- TaNbIrPd (space group Pmmm): DFT (r2SCAN) real part of the dielectric function at 633 nm -0.31, imaginary part of the dielectric constant at a wavelength of 633 nm 37
- EuAg5 (space group P6/mmm): DFT (r2SCAN) real part of the dielectric function at 633 nm -14, imaginary part of the dielectric constant at a wavelength of 633 nm 7.8
- Y5SnS4 (space group I4/m): DFT (r2SCAN) real part of the dielectric function at 633 nm 2.5, imaginary part of the dielectric constant at a wavelength of 633 nm 5.2
- NbW3Mo4 (space group Pmmm): DFT (r2SCAN) real part of the dielectric function at 633 nm -1.6, imaginary part of the dielectric constant at a wavelength of 633 nm 24